Simulation summary

crystal, system, functional, remark, result
Y–O bond cleavage in YCl₂(H₂O)-OY(OH)₂(H₂O) (a cluster model of Y₂O₃) by HCl in aqueous solution, "3 more waters included explicitly, 1 mol dm⁻³ etchant with its components already associated, metal first takes up the new ligand", ωB97M-V/C-PCM//B3LYP-D4, "this method missed its lab check; the change with temperature is unreliable; the metal has fewer neighbors than in many solids, so may react far more easily than its film; the metal may hold too few waters; ωB97M-V's barriers on metals are below measured ones; forms with a further bridge, which can be much lower, were left out", "log10 of the Eyring rate per bond in s⁻¹ (80 °C, 1 mol/L of preassociated etchant) 5.9"
α-quartz SiO₂, "sodium interstitial neighboring a hafnium-for-silicon substitution, M_tot = 0 μ_B at q = +1, M_tot = 1 μ_B at q = 0", HISS, one charge is never the lowest (negative U); such values missed their lab check, "relaxation energy (charge +1, from the geometry of charge 0) 1.69 eV; Huang Rhys factor (charge +1, from the geometry of charge 0) 63; effective phonon energy (charge +1, along the +1/0 configuration coordinate) 23 meV; effective phonon energy (charge 0, along the +1/0 configuration coordinate) 26 meV; emission width at 0 K (hole capture at charge 0) 0.62 eV"
NH₂NH adsorbed on Mo(110) with an I precoverage of 5.3 nm⁻², A = 1.12 nm², RPBE//rev-vdW-DF2, the same calculation in rev-vdW-DF2 missed its lab check on clean surfaces, formation energy (against NH3(g) and H2(g)) 1.33 eV; change in adsorption energy from the clean surface (positive if weaker) 0.77 eV
bare InP(110), "etch step HCl(g) → Cl (on 1 In) + H (on 1 P) (HCl splitting its H-Cl bond, starting over In and P), 1.47 nm² cell", r2SCAN+rVV10, charges from the smooth valence density, total Bader charge of the atoms that came from the gas (with the products adsorbed) -1.04 e
Ge(100)-(2×1) with H-Ge-Ge-H surface dimers, "reaction Ge-H* + MgCp2 → Ge-C5H5* + MgH(C5H5) (ligand's swap with surface hydrogen), surface supercell of 1.28 nm²", RPBE//r2SCAN+rVV10, not checked against measurements, "adsorption energy before reaction (negative if bound) 0.36 eV; reaction energy (from the separated reactants to the separated products) 1.47 eV; reaction energy (from the separated reactants to the separated products, at the best site found) 1.54 eV; reaction energy (from the separated reactants to the adsorbed products, before desorption) 1.71 eV; desorption energy of the gaseous product -0.25 eV"
Sb_2 adsorbed on the (2×1) O/W(110) surface with 0.50 ML O in triply coordinated sites, "most favorable adsorption geometry found, cluster unreacted with the surface", RPBE, the same calculation in r2SCAN+rVV10 missed its lab check, binding energy per atom against isolated adatoms (positive if bound) -0.04 eV; energy to detach one atom as an isolated adatom -0.08 eV; binding energy per atom against free atoms (positive if bound) 2.62 eV
reaction Rh(EtCp)(chd)* → Rh(chd)* + (EtCp)* on Rh(211) precovered with 7.3 CO per nm², "1.78 nm² cell, chd: 1,3-cyclohexadiene", harmonic transition-state theory on rev-vdW-DF2, "this method missed its lab check on clean surfaces' barriers; the barrier may be far too high, as the path may not begin at the reactant's lowest pose; a lower path may have been missed; may be too fast, as any rise to the separated fragments isn't counted", "log10 of the forward rate constant in s⁻¹ (200 °C) -5.6; log10 of the forward rate constant in s⁻¹ (300 °C) -2.6; log10 of the forward rate constant in s⁻¹ (400 °C) -0.5; log10 of the reaction probability per collision from the gas (300 °C, if the layer doesn't block it) 0.0"
protonolysis reaction InF₃ + (CH₃)₂NNH₂ → In(CH₃N(CH₃)NH)F₂ + HF in the gas phase, -, collision-limit rate theory on r2SCAN-D4//ωB97X-D3(BJ), "the same calculation in ωB97M-V missed its lab check on rates; no saddle was found, and the real rate may be far lower; the pair may be trapped as a complex", "log10 of an upper bound on the rate constant in cm³ molecule⁻¹ s⁻¹ (100 °C, high-pressure limit) -10.9; log10 of an upper bound on the rate constant in cm³ molecule⁻¹ s⁻¹ (200 °C, high-pressure limit) -10.8; log10 of an upper bound on the rate constant in cm³ molecule⁻¹ s⁻¹ (300 °C, high-pressure limit) -10.7; log10 of an upper bound on the rate constant in cm³ molecule⁻¹ s⁻¹ (400 °C, high-pressure limit) -10.7"
monoclinic Ga₂O₃, "lithium-for-gallium substitution neighboring a carbon-for-oxygen substitution, charge +2, on the O site with 3 Ga at 1.84 to 1.94 Å, the O site with 4 Ga at 1.87 to 2.07 Å and the Ga site with 6 O at 1.94 to 2.08 Å, atom: O with 1 C at 1.30 Å, 1 Ga at 2.01 Å and 1 Li at 2.25 Å, part of the defect", r2SCAN meta-GGA, -, Bader charge of O (ground state) -1.30 e
6-atom Sn nucleus on an Ir(111) substrate, "most favorable adsorption geometry found, cluster unreacted with the surface", RPBE, "the same calculation in r2SCAN+rVV10 missed its lab check; a larger cell may hold a lower, longer shape", binding energy per atom against isolated adatoms (positive if bound) -0.03 eV; energy to detach one atom as an isolated adatom -0.13 eV; binding energy per atom against free atoms (positive if bound) 4.04 eV; energy to split into adsorbed clusters of 4 and 2 atoms -0.24 eV; energy to split into adsorbed clusters of 3 and 3 atoms -0.32 eV
sapphire (Al₂O₃), "carbon interstitial, lowest-energy configuration for each charge state", DD-r2SCAN, a doubtful state; not checked against measurements, "lowest principal value of the elastic dipole (positive if it expands the crystal) (charge -2, Fermi level at the valence band top) 3.6 eV; middle principal value of the elastic dipole (positive if it expands the crystal) (charge -2, Fermi level at the valence band top) 34.6 eV; highest principal value of the elastic dipole (positive if it expands the crystal) (charge -2, Fermi level at the valence band top) 40.2 eV"
a shorted capacitor of wurtzite Al0.67Sc0.33N (0001) between Ru(0001) electrodes, "8 cation planes thick, ordered alloy with zigzag chains of the rarer cation, hcp Ru strained to fit the film, abrupt single-domain model, with 1/3 N removed for each outermost cation at its top interface, polarized toward the top interface", r2SCAN+rVV10, the same calculation in HSE06 missed its lab check, electron barrier (interface that the polarization points away from) 1.37 eV; electron barrier (interface that the polarization points toward) 0.84 eV; hole barrier (interface that the polarization points away from) 1.83 eV; hole barrier (interface that the polarization points toward) 2.36 eV